Sr2SnS3F2 (Pnma) by DFT (r2SCAN) → electron density of states mass 0.82 m_e, effective density of conduction states at 300 K 1.9e+19 per cm³, distance to the next conduction band 0.00 eV, hole mass 2.0 m_e, hole density of states mass 3.1 m_e, effective density of valence states at 300 K 1.4e+20 per cm³
Cs3Mo2O7Br (P63/mmc) by DFT (r2SCAN) → elastic constant (C11) 31.3 GPa, elastic constant (C12) 14.6 GPa, elastic constant (C13) 17.3 GPa, elastic constant (C33) 61.2 GPa, elastic constant (C44) 12.3 GPa
cerium oxide fluoride (P4/nmm) by r2SCAN+U → electrons per atom (filled shells, F 2p) 5.5, band centre from the valence band top (filled shells, F 2p) -6.66 eV
Sc2GaSi (Amm2) by DFT (r2SCAN) → nearest neighbours (Ga–Si) 2.48 Å, nearest neighbours (Sc–Si) 2.81 Å, nearest neighbours (Sc–Ga) 2.82 Å